First-principles data

an In$_3$Zr$_3$Sc(0001) slab (P6$_3$/m) (4.9 Å film) was studied in r²SCAN+rVV10, where its γ$_{surf}$ equals 1.4 J/m^2.
Within BEEF-vdW, ZrTiV3Ir (R3m) is found to have a density of electronic states g(E) within roughly 0.4 eV on either side of the Fermi level of 0.892 states/eV per atom and a mixing energy relative to Zr$_2$V$_3$Ir and Ti$_2$V$_3$Ir in the R$\bar{3}$m structure of 6.676 meV/atom.